HSE gives an O vacancy with added 2 H near the interface of amorphous HfO2 on amorphous SiO2 (2.7 Å into the amorphous HfO2 from interface 1) (remark: one site in one model; includes a wider rearrangement of the stack; a lower structure may be missing; not checked against measurements) a binding energy of 2 H relative to free atoms (positive = bound), in charge state +2 before and after of 4.80 eV and an EB (positive = exothermic binding) from 2 atomic H, midgap EF in a-HfO2 of 4.80 eV.
r2SCAN on HSE06 geometries predicts that the point defect Ir_Zr in baddeleyite (ZrO2) (charge 0, spin 1/2, about C1 symmetry, nucleus: Zr with 7 O at 2.05 to 2.26 Å, 3.2 Å from the atom with the most spin) (remark: hardly checked against measurements for such a metal; the isotropic part lacks core polarization; in a test radical the isotropic part was over 25% off the all-electron value) has a ⁹¹Zr anisotropic hyperfine coupling constant b (A∥ = a + 2b) of -1.47 MHz.
r2SCAN+rVV10 predicts that the reaction O-Ti(C5H5)(NMe2)2* + H2O → O-Ti(C5H5)(NMe2)(OH)* + HNMe2 (co-reactant's ligand exchange; following O-H* + TiCp(NMe2)3 → O-Ti(C5H5)(NMe2)2* + HNMe2; the grafted Ti is bonded to one O of the surface) on α-cristobalite SiO2(101) with a single-silanol density of 4.9 nm⁻² (1.63 nm² surface cell) has an energy of the slab's highest occupied state with respect to vacuum prior to reaction of -5.41 eV, an E_LUMO − E_vac of the slab before reaction of -2.15 eV, a surface-normal dipole of the simulation cell at the TS minus that of the surface before reaction (positive outwards) of 0.04 e Å and a Hirshfeld charge Q_Hirsh (reacting Ti, TS) of 0.91 e.
GGA-PBEsol gives Nb_5/GaN(10-10) (clean surface) (no chemical reaction with the support) (remark: the same calculation in r2SCAN+rVV10 missed its lab check; a larger cell may hold a lower, longer shape) a total energy difference, heaped or upright configuration minus flat-lying configuration of 0.75 eV.
r2SCAN+rVV10 predicts that adsorbed Cr atom (Cr_ad) on free-standing monolayer 1T-PtSe2 (remark: the same atoms are lower as another defect; not checked against measurements) has an E_f(q = 0), μ_Cr = μ(bcc Cr) of 1.79 eV.
r2SCAN molecular dynamics predicts that one impact of a neutral 50 eV Ar atom on clean Si(100)-p(2×2) asymmetric-dimer surface after addition of 10.2 Cl/nm² (impact along the surface normal, aimed at 0.1 Å from the centre of the broadest gap between the top-lying atoms, b = 0.29 Å relative to Cl 1.1 Å below the top and b = 0.60 Å relative to Si 3.0 Å below the top, slab at 0 K) (remark: the slab is thin for this impact; one trajectory, not a mean) has a maximum depth d_max of Ar below the topmost host atom (negative above it) of 0.48 Å.
GGA-PBEsol predicts that Zn at the Σ7 (0001) twist grain boundary in hcp Ru (one solute atom per 1.33 nm²) (remark: only its sign in r2SCAN was checked against measurements) has a change in ideal work of separation per segregant atom, Rice-Wang thermodynamic model, segregant at its most favourable site on either fracture surface (negative if embrittling) of -0.73 eV.
rev-vdW-DF2 predicts that the band of the symmetric Cu-O stretch of O bonded to two Cu and Mo (one mode per cell) at the reacting site after the step MoO2Cl2 → MoO2Cl* + Cl* on Cu(110) with no preadsorbed species (1.1 nm² supercell) (remark: the product may have lower forms) has a mean bond length ⟨r⟩ of the stretching bonds of 2.064 Å.
r²SCAN gives Rh at the Σ5 symmetric tilt grain boundary with [001] tilt axis and (310) GB plane in bcc Mo (most stable solute configuration, Γ = 1/0.78 atoms/nm²) a shortest Rh-Mo distance from the solute of 2.51 Å, a Rh solute charge from Bader analysis of -0.94 e and a V_Vor(Rh solute) of 16.4 Å^3.
r2SCAN+rVV10 on r2SCAN geometries gives the recoil ejection of Ga from the surface of rearranged form of bare β-Ga2O3(010) (kick 25° from the outward normal at a random open azimuth to the Ga atom, which has 4 Ga-O bonds to the surface and lies 0.29 Å below the highest atom, 1.37 nm² cell at 0 K) (remark: not checked against measurements) an E_removal (neutral Ga to infinite separation, unrelaxed) of 11.38 eV.
PBEsol on HSE06 geometries predicts that Tc on Ga's site in InGaZnO4 (space group P2/m) (Ga and Zn ordered in rows, charge +1, spin 3/2, about Cs symmetry, nucleus: Tc with 5 O at 1.89 to 2.09 Å, part of the defect and with the most spin) has a spin-up minus spin-down electron count in the atom's Voronoi cell of 2.117 electrons.
r2SCAN+rVV10 gives Re/1T-SnS2 monolayer with one upper-face S monovacancy (one Re atom, no substrate) (adatom binding site reached from the lower side) a q_Bader(Re) of 0.89 e, a shortest Re-S distance of 2.19 Å and a shortest Re-Sn distance of 2.70 Å.
rev-vdW-DF2 gives an ordered monolayer of the carboxylic acid C12H22O2 (R-COOH → RCOO* + ½ H2, R = undec-10-enyl) on bare (111)-oriented iridium surface (1-molecule cell, 5.24 molecules/nm²) (remark: not checked against measurements) a work function of the unfunctionalized surface of 5.79 eV.
r2SCAN+rVV10 predicts that the reaction Hf* + F* + Hacnac(g) → Hf(acnac)* + HF(g) (acnac = 4-iminopent-2-en-2-olate) at a top Hf atom (originally bonded to 6 F; already out on the surface, 6.3 Å from its lattice site) on fluorinated m-HfO2(-111), F areal density 18.3 × 10¹⁴ cm⁻² (restructured surface, 1.31 nm² supercell) (remark: not checked against measurements; the surface has many rebuilt forms, and lower ones may exist; the surface is metastable, as it has a lower form) has a ΔE_uptake of the ligand of -0.87 eV.
PBEsol ΔSCF on r2SCAN+rVV10 geometries gives a surface N atom (bonded to 4 Ta, and to Si of the adsorbate; 0.2 Å above the adsorbate-free surface's top heavy atom) beside intact adsorbed SiH(NMe2)3 on clean, distorted cubic TaN(100) surface (surface coverage 0.65 nm⁻²) (remark: its lab check passed, but had no case like this; the thin slab distorts; the surface is metastable, as it has a lower form; the slab is probably too thin, so it may be 0.4 eV off) a N 1s core-level binding energy relative to EF (calibrated against one experimental peak) of 398.25 eV and a binding energy offset of the nitrogen 1s photoemission peak from the substrate's own peak of -0.39 eV.
PBEsol at r2SCAN's lattice gives the point defect S_Sb in GaSb (charge +1, Td symmetry, local vibrational mode: the only one, mostly of atoms other than the defect's S, in a phonon gap) (remark: its lab check passed, but had no case like this) a harmonic wavenumber for a supercell of 64 lattice sites with single-k-point sampling of 165 cm^-1.
HSE06 on r2SCAN geometries gives an O atom (bonded to 4 In; 3.15 Å from the defect) at interstitial H (charge -1; as H on metal; nearest metals In at 1.8 Å, In at 2.0 Å, Zn at 2.9 Å, Zn at 3.1 Å and In at 3.4 Å) in amorphous InZnO_x (In/Zn = 2/1) (remark: such values missed their lab check; a learned potential made the glass; usually not the lowest form at this charge) a ¹⁷O quadrupolar coupling constant C_Q of 1.63 MHz.
r2SCAN+rVV10 gives the reaction H2O(g) → OH* + H* (dissociative adsorption; OH goes to the In atom and H to the As atom) at a threefold atom at the trench's edge and the dimer atom that it bears (bare In and bare As) on clean InAs(001) with the β2(2×4) reconstruction (surface cell area 2.96 nm²) (remark: this method missed its lab check on barriers) an Ea (relative to the adsorbed state) of 1.38 eV, a transition-state energy relative to the separated reactants of 0.55 eV and a reverse activation energy of 0.75 eV.
GGA-PBEsol predicts that the C_i–V_Cu pair in Cu3Al (space group Pmmn) (Cu vacancy at Wyckoff 2b, a < b) (remark: not checked against measurements; a lower pair with a displaced host atom isn't counted) has an E_f − E_f,min for C sites, Cu-rich limit bounded by zero native defect formation energy of 0.99 eV, an E_f − E_f,min for C sites, Al-rich limit bounded by zero native defect formation energy of 0.80 eV and a relative formation energy of C (most stable site = 0) at chemical potentials midway between the two limits of 0.89 eV.
HSE gives a Si dangling bond (backed by three Si, a model of the Pb1 centre) with Al in place of the Si near the interface of (001) silicon with a Si4O5N2 overlayer (depth in Si = 1.1 Å, relative to interface 2) (remark: one site in one model) a net magnetic moment (spin only) in charge state 0 of 0.00 μB, a closest-neighbor bond length of the Al atom, to Si, charge state 0 of 2.361 Å and an IAO charge of the Al atom, charge state 0 of 0.20 e.
RPBE predicts that the O_i–V_Al pair in Zr4Al3 (space group P6/mmm) (remark: not checked against measurements; a lower pair with a displaced host atom isn't counted) has an E_f − E_f,min for O sites, Zr-rich limit bounded by zero native defect formation energy of 0.44 eV, an E_f − E_f,min for O sites, Al-rich limit bounded by zero native defect formation energy of 2.03 eV and a relative formation energy of O (most stable site = 0) at chemical potentials midway between the two limits of 1.23 eV.
r2SCAN on HSE06 geometries predicts that the La_Hf–Y_Hf pair in monoclinic HfO2 (space group P21/c) (spin-1/2 center with charge -1 and roughly C1 symmetry) (remark: this charge is never the stable one) has a total spin population on the Hf atoms of -0.01 electrons, a total spin population on the La atoms of 0.03 electrons, a total spin population on the O atoms of 0.99 electrons and a total spin population on the Y atoms of -0.01 electrons.
HISS predicts that the point defect Pb_Zn in ZnO (spin state with total moment 1 μB for defect charge +1 and 0 μB for defect charge 0) has a mass-weighted displacement ΔQ between charge states +1 and 0 of 1.85 amu^½ Å and a maximum displacement of any atom between the q = +1 and q = 0 geometries of 0.23 Å.
LAK with a full core hole on r2SCAN geometries predicts that an O atom (neighbours Zn at 1.90 Å (which has 3 O), Zn at 1.91 Å (3 O), Zn at 1.98 Å (5 O), In at 2.23 Å (5 O); 3.08 Å from the defect) at an O vacancy (charge +2; the missing O was bonded to 4 Zn; nearest metals Zn at 2.5 Å, Zn at 2.6 Å, Zn at 2.6 Å, Zn at 2.9 Å and Zn at 3.0 Å) in amorphous In-Ga-Zn oxide (In:Ga:Zn = 5:1:6) (remark: such values missed their lab check; a learned potential made the glass) has an O K-edge XAS onset shift vs. the same atom in the defect-free structure of 0.03 eV and an O K-edge XAS centroid shift vs. the same atom in the defect-free structure of 0.12 eV.
rev-vdW-DF2 gives acac adsorbates on NiAl(100) with Al termination (1.49 nm² cell, acac: acetylacetonate) (remark: a forced packing, past saturation) a Φ at 4.0 adsorbates per nm² of 2.74 eV and an average Bader charge per adsorbate at a coverage of 4.0 nm⁻² of -1.96 e.
DD-r2SCAN predicts that the point defect Cu_Y in C-type Y2O3 (6-fold O-coordinated Y site, mean distance 2.28 Å, total magnetic moment 1 μB for q = +1 and 2 μB for q = 0, metastable configuration for q = 0) (remark: such values missed their lab check) has a FWHM at 0 K of the luminescence from electron capture by a centre of charge +1 of 0.63 eV.
r2SCAN+rVV10 gives the band of the Ge-Si stretch of SiH bonded to two Cl and Ge (one mode per cell) at the reacting site after the step SiH2Cl2(g) → SiHCl2* + H* (at two bonded surface atoms (bare Ge and bare Ge)) on otherwise H-covered Ge(110) (1.4 nm² cell) (remark: not checked against measurements; the product may have lower forms) a surface-normal component of the infrared intensity per cell of 0.2 km/mol.
HSE06 on r2SCAN geometries predicts that a Ga atom (bonded to 5 O; 3.75 Å from the defect) at an O vacancy with one H 3.0 Å away (charge +1; as H on metal; the missing O was bonded to 2 In and 2 Ga; the metals nearest to the vacant site are In at 2.2 Å, Ga at 2.4 Å, Ga at 2.4 Å, In at 2.8 Å and Ga at 3.4 Å) in amorphous InGaO_x (In/Ga = 1/1) (remark: such values missed their lab check; a learned potential made the glass) has a ⁷¹Ga C_Q of 13.3 MHz.
HSE06 on r2SCAN+rVV10 geometries predicts that rock salt Zn0.67Mg0.33O with Zr on 4.17% of the cation sites and compensating vacancies on 4.17% of the cation sites (stress-free, one quasi-random Zn28Mg16Zr2O48 cell) (remark: this method missed its lab check) has a calculated bandgap (counting any defect levels) of 3.68 eV.
harmonic transition-state theory on RPBE//rev-vdW-DF2 predicts that Rh(Me-amd)(CO)2(ads) → Rh(CO)2(ads) + Me-amd(ads) on Rh(111) (Me-amd: N,N'-dimethylacetamidinate) (remark: a ligand is bound by another atom than usual) has a log₁₀ of the forward rate constant kf (s⁻¹) at 200 °C of 8.5, a log₁₀ of the forward rate constant kf (s⁻¹) at 300 °C of 9.2, a log₁₀ of the forward rate constant kf (s⁻¹) at 400 °C of 9.6 and a base-10 logarithm of the per-site reverse rate constant in s⁻¹ at 300 °C and unit coverages of 6.2.
HSE06 ΔSCF on r2SCAN geometries predicts that the C_O–Mg_Al pair in α-Al2O3 (space group R-3c) (charge +1, atom: C with 2 O at 1.55 to 1.59 Å, 2 Al at 2.02 to 2.06 Å and 1 Mg at 2.13 Å, part of the defect) (remark: such values missed their lab check) has a C 1s XPS chemical shift vs. C on the Al site (q = +1) of -5.99 eV.
r2SCAN+rVV10 gives a (111) superlattice of perovskite BaTiO3 and BaZrO3 (1 and 1 cation planes in turn, stress-free, space group Fm-3m) (remark: not checked against measurements) a maximum oxygen offset with respect to its site in the ideal structure of 0.06 Å.